Calculated properties

ThMn7Pt24 in P4/mmm was studied in r2SCAN meta-GGA, where its crystallographic density D_x equals 17.67 g/cm3, its ΔE vs. competing phases equals 118 meV atom⁻¹, its cohesive energy E_c equals 5.63 eV per atom and its electronic DOS g(E_F) equals 0.91 per eV per atom.
Within DFT (PBEsol), Ba4SrNiBi2 in Pbam is found to have a crystallographic density D_x of 6.09 g/cm3, a ΔE vs. competing phases of 62 meV atom⁻¹ and an electronic DOS g(E_F) of 0.83 per eV per atom.